Cu₂MnSiS₄ (space group I4̄2m, #121), Si-site In, 1 of 5 replaced
functional: r2SCAN meta-GGA
calculated max. energy gap near EF: 1.092 eV
calculated energy gap between occupied and unoccupied states: 0.000 eV